Simulation summary

With r²SCAN on HSE06 geometries, we obtain for a pair made of a C-on-Si antisite defect and a Ti-for-Si substitution in 4H-SiC (4H polytype, charge -1, spin 1/2, on the quasi-cubic site of Si and the quasi-cubic site of Si, about C1 symmetry, nucleus: Si with 4 C at 1.83 to 1.90 Å, 3.16 Å from the atom with the most spin) a net spin on the atom (in its Voronoi cell) of 0.015 electrons. Calculations on F on O's site next to Sc on Hf's site in monoclinic HfO2 [P21/c] (charge -1, spin 1/2, on the O site with 3 Hf at a mean 2.08 Å, about C1 symmetry, nucleus: Hf with 7 O at 2.05 to 2.24 Å, 3.39 Å from the atom with the most spin) with HSE yield a net spin on the atom (in its Voronoi cell) of 0.029 electrons, a net s spin on the atom (in its PAW sphere) of 0.001 electrons and a net d spin on the atom (in its PAW sphere) of 0.028 electrons. With PBEsol on HSE06 geometries, we obtain for a pair made of a Nb-for-Zr substitution and the O vacancy in monoclinic ZrO2 [P2_1/c, #14] (charge 0, spin 1/2, on the O site with 4 Zr at a mean 2.21 Å, about C1 symmetry, nucleus: Nb with 6 O at 2.04 to 2.26 Å, part of the defect and with the most spin) a net spin on the atom (in its Voronoi cell) of 0.630 electrons. With DD-PBE0 on HSE06 geometries, we obtain for a pair made of a N-for-O substitution and a Si-for-Hf substitution in ZrHfO4 [Pc, #7] (polar orthorhombic phase, Hf and Zr in alternate (001) planes, charge +2, spin 1/2, on the O site with 2 Hf and 2 Zr at a mean 2.19 Å, about C1 symmetry, nucleus: Hf with 7 O at 2.09 to 2.24 Å, 3.5 Å from the atom with the most spin) a net spin on the atom (in its Voronoi cell) of 0.002 electrons. Calculations on Bi on Si's site next to Se on Si's site in diamond cubic Si [Fd-3m] (charge 0, spin 1/2, about C3v symmetry, nucleus: Si with 4 Si at 2.36 to 2.37 Å, 5.81 Å from the atom with the most spin, mean of 6 alike) with HSE (remark: probably depends on the cell's size) yield a net spin on the atom (in its Voronoi cell) of 0.008 electrons, a net s spin on the atom (in its PAW sphere) of 0.002 electrons and a net p spin on the atom (in its PAW sphere) of 0.001 electrons.